Simulation summary

At the r²SCAN level, the (10-11) facet of Ti2Se3 in R-3c, no. 167 (film 7.8 angstroms in thickness) shows a valence band maximum below the vacuum level of 4.94 eV.

According to DFT-LDA, the (11-20) facet of BaCaS2 in P63/mmc, no. 194 (film 10.4 angstroms in thickness) has a valence band maximum below the vacuum level of 4.08 eV.

According to r²SCAN, the (010) facet of CuAlSTe in Cc, no. 9 (film 7.9 angstroms in thickness) has a valence band maximum below the vacuum level of 5.29 eV.

At the GGA-PBEsol level, the (100) facet of Li2BaGeO4 in I-42m, no. 121 (film 5.4 angstroms in thickness) shows a valence band maximum below the vacuum level of 5.62 eV.

According to r²SCAN+D4, the (100) surface of Fr4OCl2 in I4/mmm (5.8 Å film) has a valence band maximum below the vacuum level of 2.18 eV.

According to HSE, the (001) facet of Al2O3 in P21/c, no. 14 (film 7.5 angstroms in thickness) has a valence band maximum below the vacuum level of 7.85 eV.

According to r²SCAN, the (100) facet of Al3AsSb2 in I-4m2, no. 119 (film 4.3 angstroms in thickness) has a valence band maximum below the vacuum level of 5.37 eV.

According to rVV10, a sheet of SiP in R-3m (2 layers) has a valence band maximum below the vacuum level of 5.49 eV.

According to r²SCAN, the (001) facet of RbHgBr3 in C2/m, no. 12 (film 5.1 angstroms in thickness) has a valence band maximum below the vacuum level of 6.96 eV.

At the r²SCAN+D3(BJ) level, an isolated sheet of Re2SSe2Te in P-1, no. 2 (1 monolayer) shows a valence band maximum below the vacuum level of 5.27 eV.

According to DFT-LDA, the (11-20) facet of Mg4ZnSe5 in R3m, no. 160 (film 6.2 angstroms in thickness) has a valence band maximum below the vacuum level of 6.01 eV.

According to HSE03, the (001) facet of ZrP2O7 in Pnnm, no. 58 (film 10.9 angstroms in thickness) has a valence band maximum below the vacuum level of 9.13 eV.

According to HSE, the (010) facet of AcLaS4 in Cm, no. 8 (film 10.3 angstroms in thickness) has a valence band maximum below the vacuum level of 5.31 eV.

At the HSEsol+SOC level, the (100) facet of Cd2Zn3S3Se2 in Imm2, no. 44 (film 4.0 angstroms in thickness) shows a valence band maximum below the vacuum level of 6.47 eV.

At the GGA-PBEsol level, the (11-20) facet of KLaS2 in R-3m, no. 166 (film 4.2 angstroms in thickness) shows a valence band maximum below the vacuum level of 4.74 eV.

At the optB88-vdW level, an isolated sheet of MoSSe in R3m, no. 160 (4L) (remark: doubtful) shows a valence band maximum below the vacuum level of 4.71 eV.

At the r²SCAN level, an isolated sheet of MgTeMoO6 in P21212, no. 18 (1 monolayer) shows a valence band maximum below the vacuum level of 8.20 eV.

At the HSE level, the (010) facet of Pb3SnSSe3 in Cm, no. 8 (film 10.6 angstroms in thickness) shows a valence band maximum below the vacuum level of 4.77 eV.

According to GGA-PBEsol, the (10-10) surface of Na3Ba3As2Bi in P-62m (7.1 Å film) has a valence band maximum below the vacuum level of 2.30 eV.

According to r²SCAN, a neutral I vacancy (Vac_I) (next to 2 Mg and 1 V) in a sheet of MgVI4 (supercell size: 36 atoms) has a valence band maximum below the vacuum level of 4.09 eV.

At the HISS+SOC level, an isolated sheet of PbAt2 in P63mc, no. 186 (1 monolayer) shows a valence band maximum below the vacuum level of 5.89 eV.

At the HSE06+D3(BJ) level, a sheet of W4MoS7Se3 in Cm (2 layers) (remark: doubtful) shows a valence band maximum below the vacuum level of 5.78 eV.

At the mTASK level, the (110) facet of half-Heusler ZrPdGe in F-43m, no. 216 (film 10.8 angstroms in thickness) shows a valence band maximum below the vacuum level of 3.34 eV.

According to DFT-LDA, the (110) facet of Ag2GeSiS4 in Pmn21, no. 31 (film 10.3 angstroms in thickness) has a valence band maximum below the vacuum level of 5.74 eV.

At the N12 level, the (110) facet of LiTlHgTe2 in C2/m, no. 12 (film 8.6 angstroms in thickness) shows a valence band maximum below the vacuum level of 4.53 eV.

At the HSE12s level, the (110) facet of PbCO2Cl in C2/m, no. 12 (film 4.1 angstroms in thickness) shows a valence band maximum below the vacuum level of 7.89 eV.

At the r²SCAN level, a neutral S vacancy (V_S) (next to 3 Hf) in a sheet of Hf2TiS4Se2 (supercell size: 27 atoms) shows a valence band maximum below the vacuum level of 5.36 eV.

According to HSE, the (001) facet of MgB2C2 in Pnnm, no. 58 (film 5.5 angstroms in thickness) has a valence band maximum below the vacuum level of 5.47 eV.

According to r²SCAN+D3(BJ)-ATM, the (100) facet of SrGaAlSe4 in P4/nbm, no. 125 (film 11.5 angstroms in thickness) has a valence band maximum below the vacuum level of 6.29 eV.

At the HSE06+D3 level, an isolated sheet of InGa2Te3 in C2/m, no. 12 (1 monolayer) shows a valence band maximum below the vacuum level of 5.44 eV.

At the HISS level, the (100) facet of BeZnS2 in Pna21, no. 33 (film 15.5 angstroms in thickness) shows a valence band maximum below the vacuum level of 7.26 eV.

At the GGA-PBEsol level, the (110) facet of Fr2Se3 in Cmc21, no. 36 (film 6.5 angstroms in thickness) shows a valence band maximum below the vacuum level of 3.78 eV.